First-principles data

Within dielectric-dependent r²SCAN hybrid on r²SCAN geometries, Si-site Ge impurity at the 30-degree Shockley partial dislocation in Si (silicon) (space group Fd-3m) (Burgers vector 1/6⟨112⟩, line along ⟨110⟩, glide plane (111), core structure: glide set, with its core atoms paired along the line, one defect per 15.4 Å of line) (remark: the same calculation in r2SCAN missed its lab check) is found to have a binding energy to the dislocation in charge state 0 (positive = attractive) of 0.06 eV.
Within dielectric-dependent r²SCAN hybrid on r²SCAN geometries, interstitial H at the threading edge (a-type) dislocation in SiC (space group P63mc) (4H polytype, Burgers vector 1/3⟨11-20⟩, line along [0001], glide plane (1-100), lowest core structure found, one defect per 10.1 Å of line) (remark: the same calculation in r2SCAN missed its lab check in Si; may not be converged with the cell's size; a better reconstructed core would probably bind less) is found to have a binding energy to the dislocation (positive = attractive) for a mid-gap Fermi level, charge state -1 at the core and +1 in the bulk of 3.82 eV.